Simulation summary

When Ir4WMo3Zr4Hf4 (P-43m) is calculated with PET-MAD-S 1.6 (machine-learned potential), the vt (polycrystal) is 2.257 km/s and the Debye temperature ΘD from the average sound velocity is 287.9 K.
When Mn3FePt2Al6 (I4mm) is calculated with PET-OMat-S (machine-learned potential), the vt (polycrystal) is 2.148 km/s and the Debye temperature ΘD from the average sound velocity is 306.4 K.
We ran PET-OMat-S (machine-learned potential) on Ir4Sb3AsS4 (R3) and found that its vt (polycrystal) is 2.987 km/s and its Debye temperature ΘD from the average sound velocity is 373.3 K.
When MnIn intermetallic (P4/mmm) is calculated with PBEsol, the vt (polycrystal) is 2.544 km/s and the Debye temperature ΘD from the average sound velocity is 332.2 K.
When Cd5ZnSe3S3 (Pm) is calculated with PBEsol, the vt (polycrystal) is 1.859 km/s and the Debye temperature ΘD from the average sound velocity is 211.9 K.
When W2Co3CuNi2 intermetallic (C2) is calculated with SevenNet-0 (machine-learned potential) (remark: doubtful: it relaxed to a cell whose proportions differ from the given one's by over 8%), the vt (polycrystal) is 2.176 km/s and the Debye temperature ΘD from the average sound velocity is 318.6 K.
We ran PBEsol on Bi2In4Li2SeS3 (C2) and found that its vt (polycrystal) is 1.572 km/s and its Debye temperature ΘD from the average sound velocity is 174.2 K.
When the barium magnesium oxide BaMgO2 (Pnma) is calculated with r2SCAN, the vt (polycrystal) is 2.977 km/s and the Debye temperature ΘD from the average sound velocity is 394.7 K.